CrNi14Pt (#123); r2SCAN meta-GGA; net spin moment: 0.85 μB per atom
Fr3TcO4 (#31); r2SCAN+rVV10; net spin moment: 0.00 μB per atom